First-principles data

With r2SCAN+rVV10, we obtain for an unsupported 2-cation-layer ZrO2 (010) slab cleaved from the monoclinic P21/c phase (uncovered surfaces) (remark: this method missed its lab check; it may have no barrier to the lower form; only metastable) an interlayer relaxation between cation layers 1 and 2 relative to the bulk (numbered from the surface with the higher vacuum level) of -0.9 %.
Calculations on a freestanding (001)-oriented tetragonal HfO2 (P42/nmc) thin film with a thickness of 6 cation layers (indexed with a = 3.6 Å, b = 3.6 Å, c = 5.2 Å, coverage of 1 HF per 25 Å² on each surface) with r2SCAN+rVV10 (remark: not checked against measurements; the film left that phase as it relaxed, and what it became depends on the search; sensitive to the arrangement of H) yield an interlayer relaxation between cation layers 1 and 2 relative to the bulk (numbered from the surface with the higher vacuum level) of 3.1 %, an interlayer relaxation between cation layers 2 and 3 relative to the bulk (numbered from the surface with the higher vacuum level) of 3.0 %, an interlayer relaxation between cation layers 3 and 4 relative to the bulk (numbered from the surface with the higher vacuum level) of 3.0 %, an interlayer relaxation between cation layers 4 and 5 relative to the bulk (numbered from the surface with the higher vacuum level) of 3.0 % and an interlayer relaxation between cation layers 5 and 6 relative to the bulk (numbered from the surface with the higher vacuum level) of 2.6 %.
With r2SCAN+rVV10, we obtain for an unsupported 5-cation-layer Hf0.5Zr0.5O2 (111) slab cleaved from the monoclinic P21/c phase (strained -1.5% along both in-plane axes, Hf and Zr on alternating atomic planes, nothing adsorbed) (remark: this method missed its lab check) an interlayer relaxation between cation layers 1 and 2 relative to the bulk (numbered from the surface with the higher vacuum level) of 0.2 %, an interlayer relaxation between cation layers 2 and 3 relative to the bulk (numbered from the surface with the higher vacuum level) of 0.5 %, an interlayer relaxation between cation layers 3 and 4 relative to the bulk (numbered from the surface with the higher vacuum level) of 0.5 % and an interlayer relaxation between cation layers 4 and 5 relative to the bulk (numbered from the surface with the higher vacuum level) of 0.2 %.